Formula	Space group	Case	Theory	Remark	Result
SiNiGe	P63/mmc	-	DFT-r2SCAN	-	D(E) averaged from about 0.2 eV below to about 0.2 eV above E_F 0.751 states/eV per atom
Ta₂Nb₂CN₃	No. 187	under biaxial strain of +0.8% in the (0001) plane	DFT-PBE	doubtful	D(E) averaged from about 0.2 eV below to about 0.2 eV above E_F 0.389 states/eV per atom; E_strain 1.807 meV atom⁻¹
hexagonal close-packed palladium	-	-	rev-vdW-DF2	-	D(E) averaged from about 0.2 eV below to about 0.2 eV above E_F 2.379 states/eV per atom; ⟨v_F⟩ 2.246 10⁵ m/s
Ta₃Nb₃Si₄	No. 38	-	DFT-PBE	-	D(E) averaged from about 0.2 eV below to about 0.2 eV above E_F 0.670 states/eV per atom
SnCdS₂	No. 123	-	rVV10	-	D(E) averaged from about 0.2 eV below to about 0.2 eV above E_F 0.182 states/eV per atom; ⟨v_F⟩ 6.714 10⁵ m/s
HfTaSi	No. 38	-3% [010] uniaxial strain	DFT-PBEsol	-	D(E) averaged from about 0.2 eV below to about 0.2 eV above E_F 0.683 states/eV per atom
Pt₃PdGeSi₃	No. 6	under biaxial strain of -0.5% in the (100) plane	DFT-PBEsol	-	D(E) averaged from about 0.2 eV below to about 0.2 eV above E_F 0.238 states/eV per atom; E_strain 0.572 meV atom⁻¹; average in-plane stress (σ_xx + σ_yy)/2 (tensile > 0) -1.270 GPa
rock-salt TiN	Fm-3m	-	r2SCAN+rVV10	-	D(E) averaged from about 0.2 eV below to about 0.2 eV above E_F 0.405 states/eV per atom; ⟨v_F⟩ 7.366 10⁵ m/s
L12 Ni₃Pd	-	FM state	DFT-r2SCAN	-	D(E) averaged from about 0.2 eV below to about 0.2 eV above E_F 1.293 states/eV per atom; spin polarization near E_F -79.87 %; largest atomic spin magnetic moment 0.809 μB
Ti₂SiGe	No. 12	under biaxial strain of -1.2% in the (010) plane	DFT-PBEsol	-	D(E) averaged from about 0.2 eV below to about 0.2 eV above E_F 0.503 states/eV per atom; E_strain 2.989 meV atom⁻¹; average in-plane stress (σ_xx + σ_yy)/2 (tensile > 0) -2.623 GPa
Zr₂Al	No. 140	under biaxial strain of +0.5% in the (001) plane	DFT-PBE	-	D(E) averaged from about 0.2 eV below to about 0.2 eV above E_F 1.145 states/eV per atom
RuNbO₄	No. 65	-	DFT-PBEsol	-	D(E) averaged from about 0.2 eV below to about 0.2 eV above E_F 0.686 states/eV per atom; spin polarization near E_F -14.56 %; largest atomic spin magnetic moment 0.196 μB
PbSi2	C2/m	-	DFT (LDA)	doubtful	D(E) averaged from about 0.2 eV below to about 0.2 eV above E_F 0.035 states/eV per atom
VMoC	No. 156	under biaxial strain of -0.5% in the (11-20) plane	optB88-vdW	-	D(E) averaged from about 0.2 eV below to about 0.2 eV above E_F 0.496 states/eV per atom; ⟨v_F⟩ 4.513 10⁵ m/s
TaWC₂	No. 123	-	DFT-PBE	-	D(E) averaged from about 0.2 eV below to about 0.2 eV above E_F 0.400 states/eV per atom; ⟨v_F⟩ 8.409 10⁵ m/s
Ta₃Nb₂C₅	No. 12	under biaxial strain of -1.2% in the (001) plane	DFT-PBE	-	D(E) averaged from about 0.2 eV below to about 0.2 eV above E_F 0.330 states/eV per atom; E_strain 7.213 meV atom⁻¹; average in-plane stress (σ_xx + σ_yy)/2 (tensile > 0) -8.627 GPa